| formula | case | theory | remark | ²⁷Al CQ [MHz] | spin-up minus spin-down electron count in the atom's Voronoi cell [electrons] |
|---|---|---|---|---|---|
| corundum (aluminum(III) oxide) | complex formed by hydrogen at an interstitial site and hydrogen at an interstitial site, charge +1, spin 1/2, about C1 symmetry, nucleus: Al with 6 O at 1.90 to 1.93 Å and 1 H at 1.98 Å, 1.98 Å from the atom with the most spin | r2SCAN on HSE06 geometries | this charge is never the stable one | 0.28 | -0.003 |